Computed values

Task: estimate the transition-state theory on r²SCAN+rVV10 (no better than guessing on published processes) result for the initial uptake of tetrakis(ethylmethylamido)hafnium after the inhibitor (dimethylamino)trimethylsilane (100 Pa; a full layer wherever it stays) on bare Cu(111) versus amorphous SiO2 with 4.1 OH per nm² (precursor at 10 Pa) (remark: this method missed its lab check on sticking probabilities; first steps on ideal surfaces, not a film's selectivity; one patch of a glass that a learned potential made; the slab has a lower form; this approach missed its lab check on selectivity; uptake on Cu(111) may be too high; uptake on SiO2 may be too high).
Answer: decadic logarithm of the uptake rate ratio r(Cu(111))/r(SiO2) at 150 °C 26.0 and decadic logarithm of the uptake rate ratio r(Cu(111))/r(SiO2) at 250 °C 23.3